DFT results

When Cu2ZnBr4 (I-42m) is calculated with r²SCAN+rVV10, the B$_{0}$ is 29 GPa.